Calculations on AuTl3Bi in P4_2/mnm, no. 136 with r2SCAN yield a compression modulus of 30 GPa.
With r2SCAN, we obtain for the (011) surface of NiMnO2(OH) in Cmc21 (remark: may be polar) a γ_surf of 1.14 J m⁻².
Calculations on Zn2OTe in I-42d, no. 122 with HSE06 yield a highest Γ-point phonon frequency without LO–TO splitting (HSE06) of 419 cm-1, a maximum IR mode intensity calculated with HSE06 of 1019 km/mol per formula unit, a HSE06 total integrated infrared absorption intensity per unit volume of 31.29 km/mol per Å³, a HSE06-calculated ratio of the strongest infrared line's strength to the summed strength of all lines of 44 % and a strongest IR-active phonon frequency from the HSE06 hybrid functional of 376 cm-1.
With r2SCAN, we obtain for Mg3Rh4B2 in P2/m, no. 10 an electrical resistivity due to phonon scattering at 300 K along the least resistive direction of 14.03 micro-ohm cm.
With r2SCAN, we obtain for KTaOBr4 in C2, no. 5 an average volume per atom of 28.4 A^3/atom.
With vdW-DF-cx, we obtain for InGeSe in R-3m, no. 166 an average volume per atom of 27.2 A^3/atom.
Calculations on forsterite (Mg2SiO4) in Pnma with DD-RSH-CAM yield a calculated E_gap of 9.17 eV. Measurements on it find a band gap of 8.7 eV (forsterite, 300 K, normal-incidence specular reflectance).
With r2SCAN+rVV10, we obtain for AgHg2AlSe4 in I-42m, no. 121 an average volume per atom of 26.6 A^3/atom.
Calculations on Ca2Si5N8 (1 1 -1) in Cc, no. 9 with r2SCAN (remark: may be polar) yield a γ_surf of 2.17 J m⁻².
Calculations on Ti2Si in I4/mmm, no. 139 with r2SCAN yield a ΔE_f of -0.36 eV per atom.
With r2SCAN, we obtain for Yb2Cr2C3 in C2/m, no. 12 a compression modulus of 127 GPa.
With r2SCAN+D4, we obtain for ZrGeSb in P4/nmm, no. 129 a spin polarization of the current (negative for minority spin) of 0.00 %, a Fermi velocity (RMS average) of 7.23 10⁵ m/s, a Drude plasma frequency for E ∥ a of 5.24 eV, an ω_p,b of 5.24 eV, a plasma frequency along the c axis of 2.32 eV and a lowest plasma frequency ω_p along any direction of 2.32 eV.
With r2SCAN+rVV10, we obtain for RhSbAs (0 1 0) in P2_1/c, no. 14 a γ_surf of 1.38 J m⁻².
Calculations on CsPbLaF6 in P3, no. 143 with PBE0 yield a calculated min. direct gap of 7.38 eV, a mass density of 6.26 g cm⁻³ and a decomposition energy (negative if stable) of 30 meV/atom.
Calculations on the (112) surface of CaAu2 in Imma with r2SCAN+rVV10 yield a vacuum work function of 3.81 eV.
With r2SCAN, we obtain for PbPo in Fm-3m, no. 225 a magnetization M of 0.00 μB/atom.